DFT results

With HSEsol, we obtain for a B2 AuSc(110) slab (thickness t = 4.7 Å) a density of states within about 0.2 eV of the Fermi level of 0.639 states/eV per atom.